Calculated properties

| formula | symmetry | case | functional | remark | result |
|---|---|---|---|---|---|
| 4H-SiC | P63mc | As migration by the vacancy mechanism, path: the lowest for long-range travel, on Si's site, paired with a vacancy of Si, charge +1 | r²SCAN | a change of spin could lower the barrier; a rival form or path lies close; not checked against measurements | activation volume for migration (positive when the barrier increases with pressure) 9.9 Å3; biaxial strain sensitivity of the activation energy for migration, (001) plane, tension positive -136 meV/%; lower limit over orientations of the slope of hopping barrier versus tensile strain, uniaxial loading along [100] -139 meV/%; highest change in migration barrier per unit tensile strain over all orientations, uniaxial stress along [100] 115 meV/% |
| Au | - | Au-vacancy-assisted migration of Au-site Al, path: the lowest for long-range travel | r²SCAN | a rival form or path lies close; the same calculation in PBEsol missed its lab check | activation volume for migration (positive when the barrier increases with pressure) 3.5 Å3; dE_m/dε for in-plane biaxial strain, (111) plane (ε > 0 in tension, min. over orientations) -36 meV/%; rate of change of the diffusion barrier with equibiaxial tensile strain in the (111) plane, highest value over orientations 0 meV/%; lower limit over orientations of the slope of hopping barrier versus tensile strain, uniaxial loading along [100] -27 meV/%; highest change in migration barrier per unit tensile strain over all orientations, uniaxial stress along [100] 10 meV/% |
| monoclinic HfO2 | P21/c, #14 | interstitial Br (Br_i) diffusion, path: the lowest for long-range travel within one plane, charge +1 | HSE | a rival form or path lies close; not checked against measurements | activation volume for migration (positive when the barrier increases with pressure) 5.4 Å3; biaxial strain sensitivity of the activation energy for migration, (001) plane, tension positive -211 meV/%; change in migration barrier per unit tensile strain, uniaxial stress along [100] -11 meV/% |
| β-Ga2O3 | C2/m | S migration by the interstitial mechanism, path: the lowest for long-range travel along one line, charge 0 | r²SCAN | a rival form or path lies close; not checked against measurements | activation volume for migration (positive when the barrier increases with pressure) -3.0 Å3; biaxial strain sensitivity of the activation energy for migration, (001) plane, tension positive 100 meV/%; change in migration barrier per unit tensile strain, uniaxial stress along [100] 9 meV/% |
| α-Ti | P63/mmc, #194 | Ti-vacancy-assisted migration of Ti-site Mg, path: the lowest for long-range travel within one plane | RPBE | a rival form or path lies close; the same calculation in PBEsol missed its lab check | activation volume for migration (positive when the barrier increases with pressure) -1.5 Å3; biaxial strain sensitivity of the activation energy for migration, (001) plane, tension positive 20 meV/%; lower limit over orientations of the slope of hopping barrier versus tensile strain, uniaxial loading along [100] -29 meV/%; highest change in migration barrier per unit tensile strain over all orientations, uniaxial stress along [100] 76 meV/% |
| AlN | - | N-vacancy-assisted migration of N-site C, path: the lowest for long-range travel within one plane, charge +2 | GGA-PBEsol | a rival form or path lies close; not checked against measurements | activation volume for migration (positive when the barrier increases with pressure) 1.5 Å3; biaxial strain sensitivity of the activation energy for migration, (001) plane, tension positive -28 meV/%; lower limit over orientations of the slope of hopping barrier versus tensile strain, uniaxial loading along [100] -28 meV/%; highest change in migration barrier per unit tensile strain over all orientations, uniaxial stress along [100] 16 meV/% |
| C | Fd-3m, #227 | C-vacancy-assisted migration of C-site N, path: the lowest for long-range travel, charge 0 | HSE | the same calculation in r2SCAN missed its lab check | activation volume for migration (positive when the barrier increases with pressure) -2.2 Å3; dE_m/dε for in-plane biaxial strain, (001) plane (ε > 0 in tension, min. over orientations) 93 meV/%; rate of change of the diffusion barrier with equibiaxial tensile strain in the (001) plane, highest value over orientations 129 meV/%; lower limit over orientations of the slope of hopping barrier versus tensile strain, uniaxial loading along [110] -121 meV/%; highest change in migration barrier per unit tensile strain over all orientations, uniaxial stress along [110] 249 meV/% |
| Nb | - | Nb-vacancy-assisted migration of Nb-site Ag, path: the lowest for long-range travel | r²SCAN | a rival form or path lies close; the same calculation in PBEsol missed its lab check | activation volume for migration (positive when the barrier increases with pressure) 1.0 Å3; dE_m/dε for in-plane biaxial strain, (110) plane (ε > 0 in tension, min. over orientations) -86 meV/%; rate of change of the diffusion barrier with equibiaxial tensile strain in the (110) plane, highest value over orientations 76 meV/%; change in migration barrier per unit tensile strain, uniaxial stress along [100] -3 meV/% |
| InP | - | In-vacancy-assisted migration of In-site Al, path: the lowest for long-range travel, charge -3 | HSE | the same calculation in r2SCAN missed its lab check | activation volume for migration (positive when the barrier increases with pressure) -3.8 Å3; dE_m/dε for in-plane biaxial strain, (001) plane (ε > 0 in tension, min. over orientations) -40 meV/%; rate of change of the diffusion barrier with equibiaxial tensile strain in the (001) plane, highest value over orientations 126 meV/%; lower limit over orientations of the slope of hopping barrier versus tensile strain, uniaxial loading along [110] -21 meV/%; highest change in migration barrier per unit tensile strain over all orientations, uniaxial stress along [110] 71 meV/% |
| diamond cubic Si | Fd-3m | Mg migration by the interstitial mechanism, path: the lowest for long-range travel, charge +2 | r²SCAN | this method missed its lab check | activation volume for migration (positive when the barrier increases with pressure) 4.7 Å3; biaxial strain sensitivity of the activation energy for migration, (001) plane, tension positive -36 meV/%; lower limit over orientations of the slope of hopping barrier versus tensile strain, uniaxial loading along [110] -42 meV/%; highest change in migration barrier per unit tensile strain over all orientations, uniaxial stress along [110] 8 meV/% |
| α-Al2O3 | R-3c, #167 | interstitial P (P_i) diffusion, path: the lowest for long-range travel, charge -1 | r²SCAN | a rival form or path lies close; not checked against measurements | activation volume for migration (positive when the barrier increases with pressure) 6.2 Å3; biaxial strain sensitivity of the activation energy for migration, (001) plane, tension positive 54 meV/%; lower limit over orientations of the slope of hopping barrier versus tensile strain, uniaxial loading along [100] -18 meV/%; highest change in migration barrier per unit tensile strain over all orientations, uniaxial stress along [100] 54 meV/% |
| Ru | - | Ru-vacancy-assisted migration of Ru-site Pd, path: the lowest for long-range travel | GGA-PBEsol | a rival form or path lies close; this method missed its lab check | activation volume for migration (positive when the barrier increases with pressure) 2.5 Å3; biaxial strain sensitivity of the activation energy for migration, (001) plane, tension positive -85 meV/%; lower limit over orientations of the slope of hopping barrier versus tensile strain, uniaxial loading along [100] -58 meV/%; highest change in migration barrier per unit tensile strain over all orientations, uniaxial stress along [100] 22 meV/% |